r²SCAN run on RbNaMgP₂O₇ [Cmc2₁] finished: electron effective mass along c = 0.54 m₀, electron effective mass along [100] = 0.58 m₀, electron effective mass along [010] = 0.59 m₀
r²SCAN run on La3CuO6 [Cmc21] finished: electron effective mass along [100] = 6.6 m₀, electron effective mass along c = 8.6 m₀
r²SCAN+rVV10 run on TlPbSbBr₆ [P-31c] finished: in-plane (ab) electron effective mass = 0.59 m₀, electron effective mass along c = 0.64 m₀
r²SCAN run on Ba3CaPu2O9 [P-3m1] finished: in-plane (ab) electron effective mass = 19 m₀
r²SCAN run on Li3ScNp2Se6 [C2/m] finished: electron effective mass along [010] = 0.25 m₀, electron effective mass m* along a direction tilted 17° from the reciprocal axis a* = 0.52 m₀, effective mass of electrons at an angle of 17° to the crystallographic c axis = 0.83 m₀
r²SCAN run on Bi₃CuO₆ [P2/m] finished: electron effective mass along [100] = 1.8 m₀, electron effective mass along [010] = 1.8 m₀, effective mass of electrons along the ab-plane normal = 17 m₀
r²SCAN run on NaTiVO₅ [C2/c] finished: electron effective mass at 15° from [101] = 0.73 m₀, electron effective mass along [010] = 1.3 m₀, electron effective mass at 12° from [10−1] = 1.7 m₀
r²SCAN run on Ca₃Ce₂PuP₆ [C2/m] finished: electron effective mass along [010] = 33 m₀
r²SCAN run on Li₂CdW₂O₈ [P-1] finished: electron effective mass at 8° from [1−11] = 1.5 m₀, electron effective mass m* along a direction tilted 18° from the reciprocal axis a* = 2.9 m₀, electron effective mass at 9° from [011] = 4.7 m₀
r²SCAN+U run on Tl2MnSnF6 [R-3] finished: in-plane (ab) electron effective mass = 1.3 m₀, electron effective mass along c = 0.64 m₀
r²SCAN run on CaPdF₆ [R-3] finished: in-plane (ab) electron effective mass = 7.2 m₀, electron effective mass along c = 7.2 m₀
r²SCAN+rVV10 run on PrBr₂ [R3m] finished: in-plane (ab) electron effective mass = 1.2 m₀, electron effective mass along c = 9.9 m₀
r²SCAN run on GdYSe₂F₂ [P4mm] finished: in-plane (ab) electron effective mass = 0.34 m₀, electron effective mass along c = 1.2 m₀
r²SCAN run on Na₄BiIn₃S₈ [R-3m] finished: in-plane (ab) electron effective mass = 0.41 m₀, electron effective mass along c = 0.58 m₀
r²SCAN+U run on Ba₂CuCr₂F₁₄ [C2/c] finished: effective mass of electrons along the ab-plane normal = 19 m₀, electron effective mass along [100] = 34 m₀
r²SCAN+rVV10 run on C₁₅H₁₄N₄O₅ [P-1] finished: me* at 7° from the (010) plane normal = 3.3 m₀, electron effective mass at 11° from [101] = 16 m₀, electron effective mass at 5° from [10−1] = 23 m₀